Simulation summary

At the HSE06 level, Sc_Si in sinoite (Si2ON2) (remark: less sure for a partly filled d or f shell; a lower state may be missing; the host's gap may be too narrow; not checked against measurements) shows a donor level (+/0) above E_v of 0.17 eV, a donor level (+/0) below E_c of 6.42 eV, an acceptor level (0/-) above E_v of 0.81 eV, an acceptor level (0/-) below E_c of 5.78 eV, a transition level (-/3-) above E_v of 6.19 eV and a transition level (-/3-) below E_c of 0.40 eV.

At the r2SCAN+rVV10 level, t-phase ZrO2 (space group P42/nmc) with 6.25 cation% Gd and 6.25 cation% Ta (cell and ions relaxed to zero stress, single Zr28Gd2Ta2O64 SQS cell) shows an effective coordination number of oxygen of 3.2 and an average bond length l_av of O of 2.146 Å.

According to r²SCAN, an O atom (bonded to 1 In, 1 Ga and 1 Zn; 2.86 Å from the defect) at an O vacancy holding one H (charge -1; as H on metal; the missing O was bonded to 1 Ga and 3 Zn; nearest metals Ga at 1.7 Å, Zn at 2.0 Å, Zn at 2.7 Å, Zn at 3.1 Å and Zn at 3.2 Å) in amorphous 1:3:6 indium-gallium-zinc oxide (remark: such values missed their lab check; a learned potential made the glass; it may ionize in a larger cell; metals trap two of the electrons, and in HSE06 such forms are almost never as stable as charge +1) has a ¹⁷O quadrupole coupling constant (C_Q) of 5.44 MHz and a quadrupole asymmetry parameter η of 0.53.

According to PBEsol on r2SCAN geometries, Na diffusion via vacancies in tetragonal Al2Cu (I4/mcm) (occupying the Al lattice site, associated with a missing Al atom) (remark: the same calculation in r2SCAN missed its lab check; an upper bound) has an activation energy of diffusion at a fixed vacancy concentration of 0.44 eV.

At the r2SCAN+rVV10 level, a 6-atom Ir cluster on the β-Si3N4(10-10) surface with NH2 and NH groups at 4.5 and 4.5 per nm², respectively (most favorable adsorption geometry found, cluster unreacted with the surface) (remark: this method missed its lab check; may include a change of the surface itself; an atom lies within the surface) shows a per-atom energy with the bulk metal as zero of 2.80 eV and a per-atom atomization energy of the supported cluster, to free atoms and the bare surface of 4.78 eV.

According to rev-vdW-DF2, MoO2Br2 on Mo(110) with 3.6 preadsorbed C2H5 per nm² (supercell area of 1.12 nm²) (remark: the layer rearranges into a higher form than its reference, and a lower one may exist) has a shortest adsorbate-surface Mo-Mo bond length of 2.33 Å, a minimum bond length from adsorbed-species bromine to surface molybdenum of 2.75 Å, a minimum bond length from adsorbed-species oxygen to surface molybdenum of 2.04 Å, a d_max(Mo-Br) within the adsorbate of 2.68 Å and a d_max(Mo-O) within the adsorbate of 1.98 Å.

At the rev-vdW-DF2 level, Al(hfac) adsorbed on Cu(111) (hfac: hexafluoroacetylacetonate) (remark: this method missed its lab check) shows a formation energy (reference states: Al(s), H2O(g), CH4(g), HF(g), H2(g)) of 7.45 eV.

According to r2SCAN+rVV10, the reaction MoCl5 → MoCl4* + Cl* at a full inhibitor layer of aniline (bound by aniline → C6H6N* + ½ H2; 1.9 per nm²), less one molecule per cell, on bare Ru(0001) surface (surface cell area 1.57 nm²) (remark: an unconfirmed saddle; other bonds change too) has a partial charge of the reacting Ru atom at the transition state from Bader analysis of 0.15 e, a partial charge of the reacting Mo atom at the transition state from Bader analysis of 1.23 e and a partial charge of the reacting Cl atom at the transition state from Bader analysis of -0.55 e.

According to ωB97M(2)//PBE0-D3(BJ), the gas-phase reaction Zr(OMe)3(OiPr) → Zr(OMe)3 + OiPr (remark: not checked against measurements) has a DH_298 (bond dissociation enthalpy) of 477.7 kJ mol⁻¹.

At the r²SCAN level, a Ga atom (bonded to 4 O and 1 H; to 4 O without the defect; 1.86 Å from the defect) at interstitial H (charge -1; as H on metal; nearest metals Ga at 1.6 Å, Ga at 1.9 Å, Ga at 2.6 Å, Zn at 2.7 Å and Zn at 3.2 Å) in amorphous Ga-Zn mixed oxide with a molar Ga-to-Zn ratio of 2:1 (remark: such values missed their lab check; a learned potential made the glass; usually not the lowest form at this charge; the sign means little, as η is near 1) shows a quadrupole interaction constant C_Q of the ⁷¹Ga nucleus of 26.7 MHz and a quadrupole asymmetry parameter η of 1.

According to rev-vdW-DF2, the band of the Si-H stretch of SiH2 bonded to two Ge (the lower in wavenumber of 2 such; one mode per cell) at the reacting site before the step Cl* + H* → HCl(g) (with both atoms from the first of two neighbouring top atoms that aren't dimerised (SiH-Cl and SiH-H); each site atom also has an outer H) on otherwise H-covered Ge(001)-2×1, with its top layer of Si (2.6 nm² surface cell) has an average length of the bonds undergoing the stretching vibration of 1.505 Å.

At the r²SCAN level, N_O in β-Ga2O3 (most stable geometry for each charge state) (remark: the supercell may bias an open shell's anisotropy; not checked against measurements) shows a lowest eigenvalue of the elastic dipole tensor in charge state 0 (positive for lattice expansion) of 0.0 eV, an intermediate eigenvalue of the elastic dipole tensor in charge state 0 (positive for lattice expansion) of 2.9 eV and a largest principal value of the elastic dipole tensor in charge state 0 (positive for lattice expansion) of 3.7 eV.

At the PBEsol + defect scattering theory level, Al_Si in orthorhombic ZrSi2 (Cmcm) (Si (4c), 1NN: Si, 2.39 Å) (remark: not checked against measurements) shows a direction-averaged residual resistivity per atomic percent in the dilute limit of 3.29 μΩ cm per at.%.

According to GGA-PBEsol, HfO2 in the antipolar orthorhombic phase, space group Pbca (No. 61) (lattice-matched to the polar phase's (001) plane under 0% biaxial strain, in its own preferred orientation by energy) (remark: not checked against measurements) has a relative energy (polar Pca2_1 film = 0) of -15.7 meV per formula unit.

At the r²SCAN level, an extra Y atom in amorphous TiN (relaxed from the largest voids, mean over sites) (remark: this method missed its lab check; a learned potential made the glass; the glass settled further at some sites; single hops understate the barrier to diffusion) shows a smallest single-jump activation barrier of 1.70 eV and a formation energy of the saddle-point configuration of the lowest-barrier hop, with μ_Y = E(bulk Y) of 0.64 eV.

At the PBE0-D3(BJ)//ωB97X-D3(BJ) level, the EI fragmentation of gaseous Cu(O2CH) to Cu⁺ (Cu(O2CH) + e⁻ → Cu⁺ + O2CH + 2e⁻) (remark: not checked against measurements) shows a 0 K thermochemical threshold energy of 11.32 eV.

At the r2SCAN on HSE06 geometries level, the Ti_Si–v_C center in 4H-SiC (P6_3mc) (4H polytype, charge +1, spin 1/2, on the hexagonal site of C and the quasi-cubic site of Si, about Cs symmetry, nucleus: Si with 3 C at 1.86 to 1.87 Å, 2.82 Å from the atom with the most spin) shows a Voronoi spin population of the atom of 0.184 electrons.

At the ωB97M-V//r2SCAN+rVV10 level, the reaction O-H* + SiMe3(NMe2) → O-SiMe3* + HNMe2 (SiMe3(NMe2) = (dimethylamino)trimethylsilane) on hydroxylated hexagonal La2O3(0001), with 10.0 OH per nm² (1.20 nm² cell) (remark: not checked against measurements; the slab has a lower form; the surface has many forms, and lower ones may exist) shows an adsorbed-product state energy with respect to the isolated reactants of -1.78 eV, a reaction energy between isolated reactants and isolated products of -1.13 eV and a desorption energy of the gaseous by-product of 0.65 eV.

According to r2SCAN-D4//ωB97X-D3(BJ), gas-phase dissociative attachment (e + CH2OH → OH + CH2⁻) (parent molecule: hydroxymethyl radical) (remark: not checked against measurements) has a 0 K thermochemical threshold energy of 3.85 eV.

According to HSE06-D3(BJ)//r2SCAN+rVV10, the reaction OH* + AcOH → OAc* + H2O (AcOH = acetic acid) on OH-terminated amorphous Al2O3 (7.2 OH nm⁻²) (surface cell area 1.11 nm²) (remark: r2SCAN+rVV10 missed its lab check on barriers; one patch of a glass that a learned potential made; the slab has a lower form) has an E_TS relative to the separated reactants of -0.87 eV.

At the DLPNO-CCSD(T)/CBS//B3LYP-D4 plus ωB97M-V/SMD solvation with no outer waters level, the aqueous equilibrium [SnF(OH)5]²⁻ + HF ⇌ [SnF2(OH)4]²⁻ + H2O (remark: not checked against measurements, and ωB97M-V/SMD's mean absolute error on binding constants is 8.1 log units) shows a log K value for the reaction at 25 °C of 10.2.

According to LC-ωPBE-D3(BJ)/SMD//B3LYP-D4 with no outer waters, the aqueous conversion of [Sb(H2PO4)(OH)2(H2O)2] (roughly square pyramidal, singlet, ligand bound by 1 phosphoryl O, protonated at phosphoryl O ×2) to [Sb(H2PO4)(OH)2] (trigonal pyramidal, singlet, ligand bound by 1 phosphoryl O, protonated at phosphoryl O ×2) (balanced by liquid water; ligand, in any protonation state: phosphate) (remark: not checked against measurements) has a change in standard Gibbs free energy at 25 °C of -10.6 kJ mol⁻¹.

At the transition-state theory on optB88-vdW//r2SCAN+rVV10 (no better than guessing on published processes) level, the initial uptake of tricarbonyl(cycloheptatriene)molybdenum after the inhibitor butanal (100 Pa; a layer with a one-molecule gap in each cell wherever it stays) on uncovered TiN(100) compared with amorphous SiO2 having an OH density of 4.1 nm⁻² (precursor pressure at the surface 10 Pa) (remark: r2SCAN+rVV10 missed its lab check on sticking probabilities; first steps on ideal surfaces, not a film's selectivity; one patch of a glass that a learned potential made; the limits are for a further step that takes 1 s or no time; the slab has a lower form; this approach missed its lab check on selectivity; uptake on SiO2 may be too low; uptake on TiN(100) is rough) shows a lower-bound log₁₀ uptake-rate ratio, TiN(100)/SiO2, at 150 °C of -21.8, a lower-bound log₁₀ uptake-rate ratio, TiN(100)/SiO2, at 250 °C of -15.7, a lower-bound log₁₀ uptake-rate ratio, TiN(100)/SiO2, at 350 °C of -13.3, an upper limit of log10 of the uptake rate on TiN(100) over that on SiO2 at 150 °C of -18.1, an upper limit of log10 of the uptake rate on TiN(100) over that on SiO2 at 250 °C of -12.0 and an upper limit of log10 of the uptake rate on TiN(100) over that on SiO2 at 350 °C of -8.2.

According to ωB97M-V//ωB97X-D3(BJ), gaseous NbH2 (name: niobium dihydride) has an energy of the optimised anion relative to the vertically formed anion of -0.06 eV.

According to PBEsol on HSE06 geometries, interstitial C in diamond cubic Si (Fd-3m) (charge -1, spin 1/2, about Cs symmetry, nucleus: Si with 4 Si at 2.37 to 2.44 Å, 3.36 Å from the atom with the most spin) (remark: the isotropic part lacks core polarization) has an isotropic ²⁹Si hyperfine parameter A_iso of -50.5 MHz and an axial spin-dipolar term b of the ²⁹Si A-tensor (A∥ = a_iso + 2b) of 1.13 MHz.

According to LAK on r2SCAN geometries, an O atom (bonded to 1 Ga and 3 Zn; 2.91 Å from the defect) at an O vacancy holding one H (charge +1; as H on metal; the missing O was bonded to 1 In and 2 Zn; nearest metals Zn at 1.5 Å, Zn at 1.6 Å, In at 2.5 Å, Ga at 2.9 Å and Zn at 3.4 Å) in InGaZnO4 (amorphous, low density, 5.53 g/cm³) (remark: such values missed their lab check; a learned potential made the glass) has a ¹⁷O quadrupole coupling constant (C_Q) of 1.45 MHz.

According to binary-encounter-Bethe (BEB) theory on Hartree-Fock orbitals with an ωB97M-V threshold, gaseous GeOF2 (name: difluorooxogermanium) (remark: not checked against measurements) has a rate coefficient for ionization by electron impact (Maxwell–Boltzmann distribution, k_BT_e = 2 eV) of 3.7e-17 m³/s, a rate coefficient for ionization by electron impact (Maxwell–Boltzmann distribution, k_BT_e = 3 eV) of 4.3e-16 m³/s, a rate coefficient for ionization by electron impact (Maxwell–Boltzmann distribution, k_BT_e = 5 eV) of 3.9e-15 m³/s and a rate coefficient for ionization by electron impact (Maxwell–Boltzmann distribution, k_BT_e = 10 eV) of 2.7e-14 m³/s.

According to RPBE, an isolated P adatom on Ir(111) (remark: the same calculation in r2SCAN+rVV10 missed its lab check on barriers) has an adatom migration barrier for hopping in the most favourable direction of 0.498 eV.

At the PBE0-D3(BJ)//ωB97X-D3(BJ) level, the gas-phase dissociation Ru(allyl)Br(CO) → RuBr(CO) + allyl (remark: not checked against measurements; a ground state's spin is unsure) shows a bond dissociation energy at 0 K of 3.19 eV.

At the optB88-vdW//rev-vdW-DF2 level, the reaction Al(C2H5)2(Cp)* → Al(C2H5)(Cp)* + C2H5* on Al/Ir-terminated IrAl(110) (remark: the same calculation in rev-vdW-DF2 missed its lab check) shows an activation energy from the adsorbed reactant of 0.55 eV and a transition-state energy referenced to the vapour-phase reactant of -2.45 eV.

At the LAK on r2SCAN geometries level, a Ga atom (bonded to 4 O; 2.67 Å from the defect) at interstitial H (charge -1; as H on metal; nearest metals Ga at 1.6 Å, In at 1.9 Å, Ga at 2.7 Å, In at 2.9 Å and Ga at 3.0 Å) in amorphous In-Ga mixed oxide with a molar In-to-Ga ratio of 1:1 (remark: such values missed their lab check; a learned potential made the glass; usually not the lowest form at this charge) shows a quadrupole interaction constant C_Q of the ⁷¹Ga nucleus of 15.4 MHz.

According to RPBE, the Σ37 (610)[001] symmetric tilt grain boundary in CsCl-type RuAl (remark: not checked against measurements) has a σ_GB (grain boundary energy) of 1.270 J m-2.